Calculated properties

Task: estimate the DFT-PBEsol result for A7 antimony ([1-100] axis strained uniaxially by -0.5%).
Answer: Drude plasma energy ħω_p averaged over directions 2.389 eV, direction-averaged ρλ 82.06 10⁻¹⁶ Ω m², ΔE vs. the undeformed cell 0.148 meV/atom and applied uniaxial stress (σ > 0 for tension) -0.305 GPa